Computed values

B20 CoGe (001) (P213, #198), 11.6 Å thick layer | DFT-LDA (remark: doubtful: it includes the strain energy of another functional's geometry) | γ_surf: 1.77 J/m²
B2 KCl (Pm-3m), (110) surface, 15.9 Å film | r2SCAN meta-GGA | γ_surf: 0.24 J/m²; vs lab value: KCl (Fm-3m): mean surface energy = 0.11 J/m² (298 K)
hexagonal Mo3 Na1 Se3 (0001) (P63/m, #176), 4.5 Å thick layer | GGA-PBE (remark: doubtful: it includes the strain energy of another functional's geometry) | γ_surf: 0.93 J/m²
tetragonal O2 Os1 (001) (P42/mnm, #136), 8.0 Å thick layer | DFT-LDA (remark: doubtful: it includes the strain energy of another functional's geometry) | γ_surf: 2.57 J/m²
CoAg (R-3m), (11-20) surface, 6.8 Å film | revPBE (remark: doubtful: it includes the strain energy of another functional's geometry) | γ_surf: 1.15 J/m²
orthorhombic S1 Se2 Zn3 (100) (Cmc21, #36), 11.7 Å thick layer | rSCAN (remark: doubtful: it includes the strain energy of another functional's geometry) | γ_surf: 0.39 J/m²
hexagonal Bi1 Na6 Sb1 (11-20) (P-6m2, #187), 8.0 Å thick layer | DFT-LDA (remark: doubtful: it includes the strain energy of another functional's geometry) | γ_surf: 0.47 J/m²
orthorhombic Hf1 Si2 Zr1 (010) (Pmc21, #26), 5.3 Å thick layer | GGA-PBEsol (remark: doubtful: it includes the strain energy of another functional's geometry) | γ_surf: 2.52 J/m²
monoclinic As2 Pd1 (001) (C2/c, #15), 13.3 Å thick layer | DFT-LDA | γ_surf: 1.45 J/m²
PtGe2 (Pnnm), (001) surface, 4.4 Å film | r2SCAN meta-GGA | γ_surf: 1.09 J/m²
chalcopyrite ZnSnP2 (110) (I-42d, #122), 3.9 Å thick layer | PET-OMat-S (machine-learned potential) | γ_surf: 0.57 J/m²
trigonal Al2 In1 Sb3 (11-20) (P3m1, #156), 4.4 Å thick layer | GGA-PBE (remark: doubtful: it includes the strain energy of another functional's geometry) | γ_surf: 0.37 J/m²
orthorhombic Co1 Si1 V1 (010) (Pnma, #62), 5.3 Å thick layer | DFT-LDA (remark: doubtful: it includes the strain energy of another functional's geometry) | γ_surf: 3.48 J/m²
monoclinic K1 Sb1 Se2 (001) (P2/c, #13), 12.5 Å thick layer | PET-OMat-S+D3(BJ) (machine-learned potential) | γ_surf: 0.28 J/m²
orthorhombic Ge1 Pt1 Si1 Ti1 (100) (Pmn21, #31), 7.2 Å thick layer | GGA-PBEsol (remark: doubtful: it includes the strain energy of another functional's geometry) | γ_surf: 1.74 J/m²
ScAuGe (P4/nmm), (100) surface, 9.5 Å film | PET-OMAD-S (machine-learned potential) | γ_surf: 0.90 J/m²
monoclinic Ir1 Pt1 Si2 (010) (P21/m, #11), 3.5 Å thick layer | GGA-PBEsol | γ_surf: 1.67 J/m²
cubic Co1 Mn1 Ni2 (110) (F-43m, #216), 5.9 Å thick layer | GGA-PBEsol | γ_surf: 2.27 J/m²
lacunar spinel Mo4GaS8 (001) (F-43m, #216), 14.5 Å thick layer | DFT-LDA (remark: doubtful: it includes the strain energy of another functional's geometry) | γ_surf: 0.73 J/m²
hexagonal Au1 Li2 P1 (0001) (P63/mmc, #194), 3.9 Å thick layer | GGA-PBEsol (remark: doubtful: it includes the strain energy of another functional's geometry) | γ_surf: 0.45 J/m²
orthorhombic As1 Nb2 P1 (010) (Imm2, #44), 5.1 Å thick layer | GGA-PBE (remark: doubtful: it includes the strain energy of another functional's geometry) | γ_surf: 2.55 J/m²
face-centered cubic Pt (110), 6.9 Å thick layer | GGA-PBEsol | γ_surf: 2.27 J/m²; vs lab value: Pt (Fm-3m): mean surface energy = 2.28 J/m² (at the melting point)
zinc-blende CdO (110), 7.3 Å thick layer | MACE-MPA-0 (machine-learned potential) | γ_surf: 0.71 J/m²; vs lab value: CdO (Fm-3m): mean surface energy = 0.5 J/m² (rough surface enthalpy from heat of dissolution of powder, heat of solution calorimetry)
trigonal As3 B1 Ga2 (11-20) (P3m1, #156), 3.9 Å thick layer | PET-OMat-S+D3(BJ) (machine-learned potential) | γ_surf: 0.60 J/m²
rhombohedral Co1 Rh1 (10-10) (R-3m, #166), 5.3 Å thick layer | MACE-MPA-0 (machine-learned potential) | γ_surf: 2.13 J/m²
tetragonal Ag1 Al2 Co1 (110) (P4/mmm, #123), 4.0 Å thick layer | vdW-DF-C09 (remark: doubtful: it includes the strain energy of another functional's geometry) | γ_surf: 1.91 J/m²
orthorhombic O6 Pb2 Ti1 Zr1 (010) (Amm2, #38), 4.0 Å thick layer | MACE-MPA-0 (machine-learned potential) | γ_surf: 0.84 J/m²
B2 ScRu (Pm-3m), (110) surface, 18.2 Å film | PET-MAD-S 1.6 (machine-learned potential) | γ_surf: 2.14 J/m²
tetragonal Co1 Cu2 (001) (I4/mmm, #139), 22.0 Å thick layer | r2SCAN meta-GGA (remark: doubtful: it includes the strain energy of another functional's geometry) | γ_surf: 1.75 J/m²
orthorhombic Ni1 Pt1 Si2 (100) (Pmn21, #31), 7.0 Å thick layer | GGA-PBE | γ_surf: 1.57 J/m²
GaAl4 (C2/m), (001) surface, 12.1 Å film | GGA-PBEsol | γ_surf: 1.01 J/m²
beta-Ga2O3 (C2/m), (100) surface, 6.0 Å film | SevenNet-0 (machine-learned potential) | γ_surf: 0.42 J/m²